{"formula": "Ni₈Ti", "sg": "I4/mmm", "xc": "DFT (r2SCAN)", "formation energy per atom [eV per atom]": -0.18}
{"formula": "Co₂CuHO₄", "sg": "R-3m", "xc": "r²SCAN+rVV10", "formation energy per atom [eV per atom]": -1.22}
{"formula": "Ba2AgO2Cl", "sg": "R-3m", "xc": "r²SCAN+rVV10", "formation energy per atom [eV per atom]": -2.26}
{"formula": "BeRu", "sg": "P6₃/mmc", "xc": "DFT (r2SCAN)", "formation energy per atom [eV per atom]": -0.19}
{"formula": "iridarsenite (As₂Ir)", "xc": "DFT-PBE", "formation energy per atom [eV per atom]": -0.47}
{"formula": "HfN₂Zr", "sg": "P6₃/mmc", "xc": "DFT (r2SCAN)", "formation energy per atom [eV per atom]": -1.97}
{"formula": "Pb3Hg2S5", "sg": "Cmcm", "xc": "DFT (r2SCAN)", "formation energy per atom [eV per atom]": -0.48}
{"formula": "Li2PbO3", "sg": "C2/m", "xc": "DFT-PBE", "formation energy per atom [eV per atom]": -1.41}
{"formula": "Ho2S3", "sg": "R-3", "xc": "r²SCAN+rVV10", "formation energy per atom [eV per atom]": -2.39}
{"formula": "FeGa₆MnN₈", "sg": "P3m1", "xc": "DFT (r2SCAN)", "formation energy per atom [eV per atom]": -0.47}
{"formula": "ClReTe", "sg": "P-1", "xc": "r²SCAN+rVV10", "formation energy per atom [eV per atom]": -0.52}
{"formula": "Hg2As3Cl", "sg": "C2/c", "xc": "DFT (r2SCAN)", "formation energy per atom [eV per atom]": -0.27}
{"formula": "HLu₂NbO₆", "sg": "Pc", "xc": "DFT (r2SCAN)", "formation energy per atom [eV per atom]": -3.16}
{"formula": "AuSe₂Tl", "sg": "Pmmm", "xc": "HSEsol", "formation energy per atom [eV per atom]": -0.18}
{"formula": "Li₂Mo₃N₂S₄", "sg": "Cm", "xc": "r²SCAN+rVV10", "formation energy per atom [eV per atom]": -0.97}
{"formula": "B₂Co₃Y", "sg": "P6/mmm", "xc": "DFT-PBE", "formation energy per atom [eV per atom]": -0.49}
{"formula": "Hf₂O₇Y₂", "sg": "Cmmm", "xc": "hybrid DFT (HSE06)", "formation energy per atom [eV per atom]": -3.52}
{"formula": "GeSc₃", "sg": "Pm-3m", "xc": "DFT-PBE", "formation energy per atom [eV per atom]": -0.40}
{"formula": "Fe₃K₂LiSe₄", "sg": "P2", "xc": "DFT (r2SCAN)", "formation energy per atom [eV per atom]": -0.87}
{"formula": "Li₃Ni₂Pb₃Sc₃", "sg": "P3m1", "xc": "DFT (r2SCAN)", "formation energy per atom [eV per atom]": -0.39}
{"formula": "Li₂O₃Si", "sg": "Cc", "xc": "DFT (r2SCAN)", "formation energy per atom [eV per atom]": -2.70, "experimental value": "Li2O3Si (Cmc21): formation enthalpy = -1648.1 kJ/mol (298 K)"}
{"formula": "F₆In₃Na", "sg": "Fm-3m", "xc": "DFT (r2SCAN)", "formation energy per atom [eV per atom]": -2.43}
{"formula": "Y4CI5", "sg": "C2/m", "xc": "r²SCAN+rVV10", "formation energy per atom [eV per atom]": -1.32}
{"formula": "Se₃Y₂", "sg": "R-3m", "xc": "DFT-PBE", "formation energy per atom [eV per atom]": -1.85}
{"formula": "H₄LuV", "sg": "P4/mmm", "xc": "DFT (r2SCAN)", "formation energy per atom [eV per atom]": -0.48}
{"formula": "AgInS₆Sn₂", "sg": "C2/c", "xc": "DFT (r2SCAN)", "formation energy per atom [eV per atom]": -0.53}
{"formula": "Lu3Pt4", "sg": "R-3", "xc": "DFT-PBE", "formation energy per atom [eV per atom]": -1.21}
{"formula": "Ni₂O₆Sr₃", "sg": "R-3c", "xc": "hybrid DFT (HSE06)", "formation energy per atom [eV per atom]": -2.09}
{"formula": "LiOH·3H₂O", "sg": "P1", "xc": "r²SCAN+D4", "formation energy per atom [eV per atom]": -1.18}
{"formula": "CoF₃", "sg": "Ibam", "xc": "r²SCANh", "formation energy per atom [eV per atom]": -2.31, "experimental value": "CoF3 (R-3c): formation enthalpy = -193.8 kcal/mol (298 K)"}
{"formula": "CsKTe", "sg": "Pbca", "xc": "DFT (r2SCAN)", "formation energy per atom [eV per atom]": -1.24}
{"formula": "CNa₂S₃", "sg": "C2/c", "xc": "DFT (r2SCAN)", "formation energy per atom [eV per atom]": -0.52}